r2SCAN+rVV10 predicts that a free-standing (101) film of 5 cation layers cut from tetragonal (P42/nmc) ZrO2 (indexed on a 3.6 × 3.6 × 5.2 Å cell, with 2 × (O replaced by 2 F) on each face per 45 Å² cell) (remark: not checked against measurements) has a surface stress along the cell's 7.19 Å edge (positive if tensile) of 1.41 N/m, a surface stress perpendicular to the cell's 7.19 Å edge (positive if tensile) of 2.92 N/m and a magnitude of the shear surface stress along the cell's 7.19 Å edge of 0.02 N/m.